Computed values

Q: What does HSE06 without dispersion (on r2SCAN+rVV10's structures) give for 3R-niobium(IV) sulfide (scheme: MBD-FI, parts: layers)?
A: The exfoliation energy per unit area from dispersion-uncorrected HSE06 is -2.1 meV/Å².

Task: estimate the HSE06 without dispersion (on r2SCAN+D3's structures) result for CdI2-type SiS2 (P-3m1) (scheme: MBD, parts: layers).
Answer: exfoliation energy per unit area from dispersion-uncorrected HSE06 -3.2 meV/Å²

Q: What does the tool for HSE06 with many-body dispersion give for the lead bismuth selenide Pb3Bi2Se6 (R-3m, rhombohedral) (scheme: MBD-FI, parts: layers)?
A: The exfoliation energy per unit area from dispersion-uncorrected HSE06 is -3.3 meV/Å².